## CrB-type HfAl, at 10 GPa
DFT-r2SCAN results
longest distance from Hf to its first shell of neighbours: 3.204 Å
change in volume: -6.713 %

## MgHfSi2O7 (C2), -2.4% biaxial strain in the (010) plane
DFT-PBE results
longest distance from Hf to its first shell of neighbours: 2.133 Å
strain normal to the (010) plane: 2.271 %